Compound, Space group, Functional, net magnetic moment μ [μB/atom]
Rb2Ca9Se9, P4/nmm, r²SCAN, 0.00
K2NbVCl6, C2/m, r²SCAN+U, 0.00
Ca2NI, R-3m, r²SCAN+rVV10, 0.00
BaAg2TiSe4, P2/c, PBEsol, 0.00
CsLiSO4, F-43m, r²SCAN0, 0.00
NpPd2Sb2, I4/mmm, PBE, 0.00
EuAu2Ge2, I4/mmm, r²SCAN, 0.00
Zr2AgH2, I4/mmm, rev-vdW-DF2, 0.00